Computed values

| Compound | Space group | Case | Functional | Remark | Result |
|---|---|---|---|---|---|
| monoclinic HfO2 | P21/c | Ti on Hf's site next to interstitial H, net spin 1 μB at charge -2 and 2 μB at charge -3 | DD-r2SCAN | the pair isn't bound at some charges; the host also self-traps holes; such values missed their lab check | emission FWHM at 0 K for hole capture in charge state -3 0.57 eV |
| hydroxylated monoclinic ZrO2(001) surface (7.5 bridging OH/nm²) | - | O atom (in Cl2HHfO; bonded to H and Hf, and to Zr of the surface) of the adsorbed product of the step O-HfCl3* + H2O → O-HfCl2(OH)* + HCl (earlier: HfCl4 binds at O-H and loses Cl as HCl), surface coverage 0.93 nm⁻² | r2SCAN+rVV10 | the product may have lower forms | internuclear distance of the oxygen-hydrogen bond 0.96 Å; internuclear distance of the oxygen-hafnium bond 2.03 Å; adsorbate–surface O–Zr bond length 2.22 Å; perpendicular height above the outermost heavy atom of the adsorbate-free substrate 0.8 Å |
| (101)-oriented α-cristobalite SiO2 with a single-silanol surface concentration of 4.9 × 10¹⁴ cm⁻² | - | C atom (in C8H19MoN2S; bonded to N and 3 C; one of 2 alike) of the adsorbed product of the step O-Mo(NtBu)2(NMe2)* + H2S → O-Mo(NtBu)2(SH)* + HNMe2 (earlier: Mo(NtBu)2(NMe2)2 binds at O-H and loses NMe2 as HNMe2), surface coverage 0.61 nm⁻² | r2SCAN ΔSCF on r2SCAN+rVV10 geometries | not checked against measurements; the product may have lower forms | core-level C 1s binding-energy shift (relative to C bonded to N and 3 C in gaseous Mo(NtBu)2(NMe2)2) 0.32 eV; initial-state part of the C 1s shift (relative to C bonded to N and 3 C in gaseous Mo(NtBu)2(NMe2)2) 0.76 eV; final-state (screening) part of the C 1s shift (relative to C bonded to N and 3 C in gaseous Mo(NtBu)2(NMe2)2) -0.44 eV |
| RuAl | Pm-3m | Zr migration by the vacancy mechanism, on Al's site, paired with a vacancy of Al | r²SCAN | a structure wasn't relaxed in its final electronic state; in the lowest pair an atom of Ru has filled the Al vacancy and left its own site empty | net atomic charge of Zr from Bader analysis, lowest-energy state 1.56 e; local magnetic moment on Zr in the most stable configuration 0 μB; relaxation volume Ω_rel of the lowest-energy state 6.8 Å^3; shortest Zr-Ru distance in the lowest-energy state 2.63 Å; shortest Zr-Al distance in the lowest-energy state 2.97 Å |
| aniline adsorbed on Si(111), with one OH on each top Si atom | - | adsorbed as the whole molecule, 0.87 per square nanometre | ωB97M-V//r2SCAN+rVV10 | not checked against measurements; an idealized termination | E_ad (negative values indicate attraction to the surface) -0.82 eV |
| am-InGaZnO4 | - | hydroxyl's O at interstitial H (charge +1) | LAK ΔSCF on r2SCAN geometries | a learned potential made the glass; without the cell's charged background, about 0.2 eV higher per unit of positive charge; some sites aren't minima in HSE06; some sites include a lasting rearrangement of the glass | average O 1s binding energy of the 7 sites bonded to 2 In and 1 Ga minus the average for O in the defect-free film 1.78 eV; average O 1s binding energy of the 9 sites bonded to 1 In and 1 Ga minus the average for O in the defect-free film 1.29 eV |
| cyclic C(CO)CHCHCHCH adsorbed on the Ir(100) surface | - | - | detailed balance with unit sticking on r2SCAN+rVV10//rev-vdW-DF2 | the same calculation in rev-vdW-DF2 missed its lab check on binding energies | log10 of the desorption rate constant in s⁻¹ at 200 °C -29.5; log10 of the desorption rate constant in s⁻¹ at 300 °C -21.1; log10 of the desorption rate constant in s⁻¹ at 400 °C -15.2 |
| the aqueous cleavage of the Si-N bond of Si(OH)3-NHSi(OH)3 (a cluster model of silicon nitride) by HF with H3PO4 | - | 3 further explicit waters, etchant at 1 mol/L, its parts already together, associative path | ωB97M-V/SMD//B3LYP-D4 | this method missed its lab check; the change with temperature is unreliable; rough, as its top isn't a saddle; ωB97M-V's Si-N barriers are far below those from measured etch rates | ΔG‡(80 °C, largest rise from reactants or any earlier minimum) 40.6 kJ/mol; log10 k (Eyring, per bond, k in s⁻¹, 80 °C, 1 M preassociated etchant) 6.9; ΔG‡(160 °C, largest rise from reactants or any earlier minimum) 59.7 kJ/mol; log10 k (Eyring, per bond, k in s⁻¹, 160 °C, 1 M preassociated etchant) 5.8 |